Calculated properties

α-cristobalite SiO2(101) with 4.9 single silanols per nm², V atom (in C3H8O2V; bonded to 2 O and H, and to O of the surface) of the adsorbed product of the step O-VO(OiPr)2* → O-VHO(OiPr)* + Me2C=O (earlier: VO(OiPr)3 binds at O-H and loses OiPr as iPrOH), coverage 0.61 per nm² / HSE06 ΔSCF on r²SCAN+rVV10 geometries (remark: not checked against measurements; the product may have lower forms; less sure, as electrons probably drifted into a level that the hole pulls down; less sure for a transition metal in a compound) / core-level V 2p3/2 binding-energy shift (relative to V bonded to 4 O in gaseous VO(OiPr)3) 0.22 eV